DFT results

[r²SCAN] Ba₃Sc₂TeO₉ (P6₃mc, no. 186), at 300 K: lattice thermal conductivity along the a axis within a single 100 nm grain = 2.1 W/mK, grain-interior phonon thermal conductivity parallel to b at 100 nm grain size = 2.1 W/mK, κL ∥ c (within one 100 nm grain) = 1.4 W/mK
[r2SCAN+U] Hg₂Mn₃O₈ (C2/m, no. 12), at 600 K: lattice thermal conductivity along the a axis within a single 100 nm grain = 1.8 W/mK, grain-interior phonon thermal conductivity parallel to b at 100 nm grain size = 2.4 W/mK, κL ∥ c (within one 100 nm grain) = 3.3 W/mK
[r²SCAN] Na₂Cu₂TeO₆ (C2/m, no. 12), at 300 K: lattice thermal conductivity along the a axis within a single 100 nm grain = 4.4 W/mK, grain-interior phonon thermal conductivity parallel to b at 100 nm grain size = 7.5 W/mK, κL ∥ c (within one 100 nm grain) = 2.8 W/mK
[r²SCAN] yttrium orthoscandate (YScO₃) (R3̄, no. 148), at 600 K: lattice thermal conductivity along the a axis within a single 100 nm grain = 3.5 W/mK, grain-interior phonon thermal conductivity parallel to b at 100 nm grain size = 3.5 W/mK, κL ∥ c (within one 100 nm grain) = 3.2 W/mK